Calculated properties

[HSE06 on r2SCAN+rVV10 geometries] La- and H-doped o-HfO2 (Pca2₁), La on 6.25% of cation sites and H on 3.12% of anion sites, stress-free, one quasi-random Hf30La2O62H2 cell, uniform polarization reversal through the tetragonal structure (remark: not checked against measurements; the tetragonal structure is distorted): switching barrier = 78.0 meV per formula unit
[HSE06 hybrid DFT] a Si dangling bond (backed by three C) with added SH near the interface of SiO2 on the polar faces of 4H-SiC (model 3), 0.7 Å into the 4H-SiC from interface 1, the Si face, (0001), of 4H-SiC against SiO2 (remark: one site in one model; one charge is only metastable; a lower structure may be missing; the carrier is trapped on other atoms nearby; its depth differs with its charge; this method missed its lab check): transition level above valence band of 4H-SiC (0/-1) = 3.47 eV
[r2SCAN meta-GGA] amorphous indium-gallium oxide (2:1 In:Ga), O atom (bonded to 3 In; 3.24 Å from the defect) at an O vacancy (charge +2; the missing O was bonded to 4 In; nearest metals In at 1.8 Å, In at 2.3 Å, In at 2.5 Å, In at 2.8 Å and Ga at 3.5 Å) (remark: not checked against measurements; a learned potential made the glass; includes a lasting rearrangement of the glass; without the cell's charged background, about 0.2 eV higher per unit of positive charge; with the core hole its sign may differ): initial-state O 1s binding-energy shift (relative to its element's mean in the defect-free film) = -0.74 eV, initial-state O 1s binding-energy shift (relative to the same atom without the defect) = -0.16 eV
[PBE0-D3(BJ)//ωB97X-D3(BJ)] the gas-phase addition RuOF4 + SiH2Cl2 → Ru(SiH2ClO)ClF4 (remark: not checked against measurements; spin-contaminated; part of the path wasn't followed, so the barrier may be higher): activation enthalpy at 298 K (from separated reactants, singlet path) = 124.3 kJ/mol
[r2SCAN on HSE06 geometries] MgO (Fm-3m), F on O's site next to N on O's site, charge +1, spin 1/2, about C2 symmetry, nucleus: O with 6 Mg at 2.08 to 2.15 Å, 2.92 Å from the atom with the most spin, mean of 2 alike (remark: in a test radical the isotropic part was over 25% off the all-electron value): isotropic ¹⁷O hyperfine coupling a = -9.24 MHz, axial ¹⁷O hyperfine coupling b (A∥ = a + 2b) = -6.15 MHz
[GGA-PBEsol] alpha-quartz germania (P3121, #152), Hf_i diffusion, path: the lowest for long-range travel along one line, charge +4 (remark: a rival form or path lies close; not checked against measurements): lowest principal value of the saddle's elastic dipole less the ground state's orientation average (positive if it expands the crystal) = -4.1 eV, middle principal value of the saddle's elastic dipole less the ground state's orientation average (positive if it expands the crystal) = -1.8 eV, highest principal value of the saddle's elastic dipole less the ground state's orientation average (positive if it expands the crystal) = 6.9 eV
[HSE06 hybrid DFT] F on O's site in amorphous In-Ga-Zn oxide (In:Ga:Zn = 5:1:6), mean over sites (remark: a learned potential made the glass; not checked against measurements; a lower hop is often missed; one hop doesn't show how mobile it is): lowest single-hop barrier (charge +1, F moves to another place) = 1.73 eV
[PBEsol on HSE06 geometries] In0.5Ga0.5As(110) with an overlayer of Al2O3, Ga dangling bond (backed by three As) with added F (charge 0; 0.6 Å into the In0.5Ga0.5As from the interface; nearest its centre are F at 1.0 Å, Ga at 1.0 Å and As at 2.5 Å) in a stack (remark: atoms' shifts narrowly missed their lab check; one small model of the interface; the alloy is an ordered stand-in): initial-state Ga 2p binding-energy shift caused by the defect (one atom 1.0 Å from the defect's centre) = 0.49 eV, initial-state As 3d binding-energy shift caused by the defect (one atom 2.5 Å from the defect's centre) = 0.04 eV, initial-state Al 2p binding-energy shift caused by the defect (one atom 2.7 Å from the defect's centre) = -0.15 eV, initial-state As 3d binding-energy shift caused by the defect (one atom 2.9 Å from the defect's centre) = 0.18 eV, initial-state As 3d binding-energy shift caused by the defect (one atom 3.0 Å from the defect's centre) = 0.13 eV, initial-state O 1s binding-energy shift caused by the defect (one atom 3.2 Å from the defect's centre) = -0.22 eV
[r2SCAN+rVV10//rev-vdW-DF2] reaction Ni(acac)2* → Ni(CH3C(O)CHC(CH2)O)(acac)* + H* on Ni/Si-terminated NiSi(111) precovered with 3.9 CH3 per nm², 1.54 nm² cell, acac: acetylacetonate (remark: the same calculation in rev-vdW-DF2 missed its lab check on clean surfaces' barriers; it binds differently on the clean surface): energy of the transition state less that on the clean surface, both relative to the gas = 1.90 eV
[binary-encounter-Bethe (BEB) theory on G0W0 levels//ωB97X-D3(BJ)] gaseous GaCl2(NH3), name: amminedichlorogallium (remark: not checked against measurements): total electron-impact ionization cross section at 70 eV = 13.5 Å², total electron-impact ionization cross section at 100 eV = 13.0 Å², total electron-impact ionization cross section at 200 eV = 10.3 Å², total electron-impact ionization cross section at 500 eV = 6.22 Å², total electron-impact ionization cross section at 1000 eV = 3.86 Å²
[r2SCAN+rVV10] clean (111) surface of iridium, band of the antisymmetric C-H stretch of CH3 bonded to Ir (2 modes per cell) at the reacting site after the step GaMe3 → GaMe2* + Me*, 1.0 nm² cell (remark: not checked against measurements; the product may have lower forms): infrared intensity (per cell, field normal to the surface) = 0.0 km/mol
[r2SCAN+rVV10 on rev-vdW-DF2 geometries] (111) face of bare platinum, ordered monolayer of the carboxylic acid C13H10O2 (R-COOH → RCOO* + ½ H2, R = biphenyl-4-yl), 5 molecules per nm², 2 per cell (remark: this kind of calculation missed its lab check; such changes were mostly too negative): change in work function on coating = -2.43 eV
[r2SCAN on HSE06 geometries] zinc-blende GaAs (F-43m), Sn on Ga's site next to a vacancy of Ga, charge -1, spin 1/2, about C1 symmetry (remark: probably depends on the cell's size; sensitive to the k-mesh): net spin on all the As atoms = 0.86 electrons, net spin on all the Ga atoms = 0.14 electrons, net spin on all the Sn atoms = 0.00 electrons
[HSE06 on r2SCAN+rVV10 geometries] polar Pca2₁ phase of HfO2 with 6.25 cat.% Sc and compensating vacancies on 1.56% of O sites, (111) film at -1% biaxial strain, one quasi-random Hf30Sc2O63 cell (remark: not checked against measurements): theoretical band gap (counting any defect levels) = 5.04 eV
[PBEsol ΔSCF on r2SCAN+rVV10 geometries] hydroxylated monoclinic HfO2(-111), with 2.3 terminal OH and 2.3 bridging OH per nm², C atom (bonded to 3 H and Al, and to Hf of the surface) of intact adsorbed AlMe2(OiPr), coverage 0.76 per nm² (remark: not checked against measurements): core-level C 1s binding-energy shift (relative to C bonded to 3 H and Al in gaseous AlMe2(OiPr), 1.95 Å from its heavy neighbour) = -1.52 eV
[r2SCAN+rVV10] CF2 on α-cristobalite SiO2 (101) with 4.9 NH2 per square nanometre, coverage 0.61 per nm², intact (remark: the surface is metastable, as it has a lower form; at best metastable, as a reacted form is lower in r2SCAN+rVV10): deformation energy of the surface = 0.57 eV, deformation energy of the adsorbate = 0.33 eV, interaction energy of the deformed adsorbate and surface = -1.51 eV, nonlocal dispersion term of the adsorption energy = -0.15 eV, zero-point energy change on adsorption = 0.07 eV, highest harmonic wavenumber of the adsorbate = 1116 cm-1
[r2SCAN on HSE06 geometries] β-Ga2O3 (C2/m), Zn on Ga's site next to interstitial Li, charge +2, spin 1, on the Ga site with 4 O at a mean 1.84 Å, about Cs symmetry, nucleus: O with 1 Li at 1.89 Å and 2 Ga at 1.89 to 2.02 Å, with the most spin, mean of 2 alike: quadrupole coupling eQVzz/h of ¹⁷O = -10.1 MHz, net spin on the atom (in its Voronoi cell) = 0.697 electrons
[r2SCAN meta-GGA] amorphous InGaZnO_x (In/Ga/Zn molar ratio 10/1/1), In atom (bonded to 6 O; 3.71 Å from the defect) at an O vacancy holding one H (charge -1; as H on metal; the missing O was bonded to 2 In and 1 Ga; nearest metals In at 1.6 Å, In at 2.1 Å, Ga at 2.4 Å, Zn at 3.6 Å and In at 3.9 Å) (remark: not checked against measurements; a learned potential made the glass; it may ionize in a larger cell; metals trap two of the electrons, and in HSE06 such forms are almost never as stable as charge +1; without the cell's charged background, about 0.2 eV higher per unit of positive charge; with the core hole its sign may differ): initial-state In 1s binding-energy shift (relative to its element's mean in the defect-free film) = 0.00 eV, initial-state In 1s binding-energy shift (relative to the same atom without the defect) = -0.03 eV
[HSE06 on r2SCAN geometries] amorphous InGaZnO_x (In/Ga/Zn molar ratio 1/3/2), O atom (bonded to 2 In and 1 Ga; 3.83 Å from the defect) at an O vacancy (charge +2; the missing O was bonded to 1 In, 1 Ga and 2 Zn; nearest metals Ga at 2.0 Å, Zn at 2.1 Å, Zn at 2.5 Å, In at 2.7 Å and Ga at 3.5 Å) (remark: such values missed their lab check; a learned potential made the glass; includes a lasting rearrangement of the glass): quadrupole coupling C_Q of ¹⁷O = 4.75 MHz
[r2SCAN meta-GGA] amorphous InGaZnO_x (In/Ga/Zn molar ratio 1/1/2), O atom (bonded to 1 In and 2 Ga; 3.09 Å from the defect) at an O vacancy holding one H (charge -1; as H on metal; the missing O was bonded to 2 Ga and 1 Zn; nearest metals Ga at 1.5 Å, Ga at 1.7 Å, Zn at 2.1 Å, Zn at 3.2 Å and Zn at 3.4 Å) (remark: not checked against measurements; a learned potential made the glass; metals trap two of the electrons, and in HSE06 such forms are almost never as stable as charge +1; without the cell's charged background, about 0.2 eV higher per unit of positive charge; with the core hole its sign may differ): initial-state O 1s binding-energy shift (relative to its element's mean in the defect-free film) = 0.24 eV, initial-state O 1s binding-energy shift (relative to the same atom without the defect) = -0.23 eV
[BEEF-vdW on rev-vdW-DF2 geometries] (111) face of bare aluminum, ordered monolayer of the thiol C2H6S (R-SH → RS* + ½ H2, R = ethyl), 4.84 molecules per nm², 1 per cell (remark: this kind of calculation missed its lab check; such changes were mostly too negative; a thicker slab binds a little more weakly): change in work function on coating = -0.86 eV
[dielectric-dependent r2SCAN hybrid on r2SCAN geometries] hexagonal silicon carbide (P63mc, #186), interstitial nitrogen at the basal 90° Shockley partial with an silicon core, 4H polytype, Burgers vector 1/3⟨1-100⟩, line along ⟨11-20⟩, glide plane (0001), core structure: glide set, with the single-period reconstruction, one defect per 12.3 Å of line (remark: the same calculation in r2SCAN missed its lab check in Si): binding energy to the dislocation (positive if they attract, charge 0) = 3.69 eV
[RPBE ΔSCF on r2SCAN+rVV10 geometries] bare TiN(100), Ti atom (in Cl2Ti; bonded to 2 Cl, and to N of the surface) of the adsorbed product of the step TiCl3* → TiCl2* + Cl* (earlier: TiCl4 dissociates at its bond to Cl), coverage 0.86 per nm² (remark: its lab check passed, but had no case like this; the product may have lower forms; less sure for a transition metal in a compound): core-level Ti 2p3/2 binding-energy shift (relative to the substrate's own line) = -0.53 eV
[r2SCAN+rVV10] a free-standing (111) film of 6 cation layers cut from monoclinic (P21/c) HfO2, bare, doped with 1 Al for Hf and 1 interstitial H per 49 Å² cell, dopants in the middle layers (remark: not checked against measurements; the k-mesh can miss a band edge): ionisation energy (face with the higher vacuum level) = 7.16 eV, ionisation energy (face with the lower vacuum level) = 6.97 eV, electron affinity (face with the higher vacuum level) = 2.75 eV, electron affinity (face with the lower vacuum level) = 2.56 eV, theoretical band gap (counting any surface states) = 4.41 eV
[PBEsol on HSE06 geometries] zinc-blende Si0.5Ge0.5, (Sn_Ge–V_Si) defect complex, an ordered alloy, charge +1, spin 1/2, about Cs symmetry, nucleus: Ge with 3 Si at 2.40 to 2.44 Å, 3.86 Å from the atom with the most spin, mean of 2 alike (remark: sensitive to the k-mesh): net spin on the atom (in its Voronoi cell) = 0.048 electrons
[r2SCAN meta-GGA] anatase titania, Sc_Ti center, net spin 1 μB at charge 0 and 0 μB at charge -1 (remark: the same atoms are lower as another defect; such values missed their lab check): effective phonon energy (charge 0, along the 0/-1 configuration coordinate) = 34 meV, relaxation energy (charge -1, from the geometry of charge 0) = 1.16 eV, Huang Rhys factor (charge -1, from the geometry of charge 0) = 24, effective phonon energy (charge -1, along the 0/-1 configuration coordinate) = 43 meV, emission width at 0 K (electron capture at charge 0) = 0.60 eV
[r2SCAN meta-GGA] amorphous indium-zinc oxide (2:1 In:Zn), O atom (bonded to 2 In and 1 Zn at 1.95 to 2.09 Å), defect-free, quenched sample 5 (remark: such values missed their lab check; a learned potential made the glass): quadrupole coupling C_Q of ¹⁷O = 5.01 MHz, field-gradient asymmetry η = 0.52
[r2SCAN meta-GGA] zinc-blende InP (F-43m), Mg on In's site next to P on In's site, charge +1, Cs symmetry, local vibrational mode: the 4th highest of 12 found about its light atoms (remark: further local modes may be missing): share of the mode's kinetic energy (on a P 2.23 Å from the defect's P) = 0.04, share of the mode's kinetic energy (on a P 2.27 Å from the defect's P, the 3rd highest in share of 3 such) = 0.04, angle of the motion from a ⟨110⟩ direction (for the defect's P) = 1 degrees
[harmonic transition-state theory on r2SCAN+rVV10//rev-vdW-DF2] MoO2Cl2* dissociation into MoOCl2* and O* on Si-terminated Mo3Si(110) with 14.8 preadsorbed H atoms per nm², 1.35 nm² cell (remark: the same calculation in rev-vdW-DF2 missed its lab check on clean surfaces' barriers; the layer rearranges into a higher form than its reference, and a lower one may exist; a lower path, on which other bonds change too, may exist; may be too fast, as any rise to the separated fragments isn't counted): log10 of the reaction probability per collision from the gas (300 °C, if the layer doesn't block it) = 0.0
[HSE06 band edges on the r2SCAN+rVV10 line-up] shorted capacitor of wurtzite Al0.67Sc0.33N (0001) on Ti-ended TiN(111) and under W(110), 8 cation planes thick, ordered alloy with zigzag chains of the rarer cation, rock-salt TiN and bcc W strained to fit the film, abrupt single-domain model, polarized toward the top interface (remark: this method missed its lab check; the bottom electrode is strained by up to 5.6%): electron barrier (interface that the polarization points away from) = 1.03 eV, electron barrier (interface that the polarization points toward) = 1.85 eV, hole barrier (interface that the polarization points away from) = 3.26 eV, hole barrier (interface that the polarization points toward) = 2.44 eV
[ωB97M-V//ωB97X-D3(BJ)] gas-phase reaction AlH(CH3O)(CH3) + CH3OH → AlH(CH3O)2 + CH4: Eckart tunneling factor at the highest transition state (100 °C) = 1, Eckart tunneling factor at the highest transition state (200 °C) = 1, Eckart tunneling factor at the highest transition state (300 °C) = 1, Eckart tunneling factor at the highest transition state (400 °C) = 1
[TASK on r2SCAN geometries] InN:Te (P6₃mc) with [Te] = 4.5×10²⁰ cm⁻³ (1.39% of N sites), periodic array of neutral dopants, at the undoped r2SCAN lattice, no spin-orbit coupling (remark: not checked against measurements): number of free electrons per dopant = 1